First-principles data

| compound | symmetry | method | result |
|---|---|---|---|
| MnRuAs | Pnma | r²SCAN | 4p orbital population per As atom (occupied states) 3.7; band center ε_4p − EF of occupied As states -5.15 eV |
| orthorhombic Ba2LaCu4O8 (barium lanthanum copper oxide) | Cmmm | r²SCAN | 3d orbital population per Cu atom (occupied states) 9.2; band center ε_3d − EF of occupied Cu states -2.81 eV; 2p orbital population per O atom (occupied states) 5.1; band center ε_2p − EF of occupied O states -2.97 eV |